Simulation summary

- MgHgSiS4 in I-4: HSE06 hybrid DFT calculated minimum direct energy gap 3.11 eV
- O9 Sc4 Sr3 in R3, #146: DFT (PBE) ρ 4.36 g/cm³, decomposition energy ΔEd (compound minus competing phases) 16 meV/atom, E_coh 6.33 eV per atom
- As4 K1 N3 O6 in P6/mmm, #191, gap: HSE06, wavelength: 589, thickness: 500: an independent-particle absorption spectrum (r²SCAN+rVV10, shifted to HSE06's gap) calculated absorption onset relative to the band gap 0.28 eV, variation of the optical absorption onset with polarisation 1.00 eV, α at λ = 589 nm 0.00 per μm, photovoltaic efficiency limit for an absorber thickness of 500 nm 0.0 %, index of refraction at 589 nm 1.95, birefringence value (Δn) at λ = 589 nm 0.149
- As2 Li1 Rh4 Sb1 in P4/mmm, #123: r2SCAN meta-GGA net magnetic moment μ 0.00 Bohr magnetons per atom